compound  space group  case  functional  electron affinity [eV]
AgMg2AlSe4  I-42m  (110) surface, ending in Se over 2 Mg, from the bulk band edges  HSE  3.65
Al4(P2S6)3  C2  (001) slab, 9 S termination above 3 P, from the bulk band edges  r2SCAN+rVV10  3.92
BaSr3Bi2O  I4mm  (107) slab, Bi termination above Ba, Sr, O (out of SrO) and Sr, from the bulk band edges  HSE  2.08
GaAl(BO3)2  R-3  (01-12) surface, ending in half a plane of O over half a plane of B2O2, half a plane of O and GaAl, from the bulk band edges  HSE  2.64